Calculated properties

crystal & space group & case & theory & remark & result \\
\hline
Mn$_{6}$SSe$_{2}$Te$_{3}$ & Pm & - & PBEsol+DMFT & not the ground state & max. long-lived d moment (PM state) 4.819 μ_B; instantaneous d-shell moment (maximum over sites) 4.838 μ_B \\
Sc$_{2}$TiTe$_{4}$ & Cmmm & lattice parameters set to Sc$_{2}$HfTe$_{4}$ values & PBEsol+DMFT & - & max. long-lived d moment (PM state) 1.115 μ_B; instantaneous d-shell moment (maximum over sites) 1.806 μ_B; quasiparticle mass enhancement 1/Z 2.079 \\